DFT results

When initially clean m-HfO₂(1̄11) with an adsorbed HF density of 10.7 × 10¹⁴ cm⁻² (1.31 nm² cell) is calculated with r2SCAN+rVV10 (remark: a rebuilt layer, which a real surface needn't reach), the energy of the highest occupied electronic state in the slab's upper half, with the vacuum level at zero is -7.81 eV and the local LUMO energy in the slab's upper half (vacuum level as zero) is -2.93 eV.